Calculations on Be4Al3B4 (space group No. 139) with DFT (r2SCAN) yield a total magnetic moment per atom of 0.0 μB per atom. With DFT (r2SCAN), we obtain for zinc tetracyanonickelate (space group No. 119) a total magnetic moment per atom of 0.0 μB per atom. Calculations on olivine-type Mg2SnSe4 with hybrid DFT (HSE06) yield a total magnetic moment per atom of 0.0 μB per atom. Calculations on Cd2AsI (space group No. 122) with r²SCAN+rVV10 yield a total magnetic moment per atom of 0.0 μB per atom.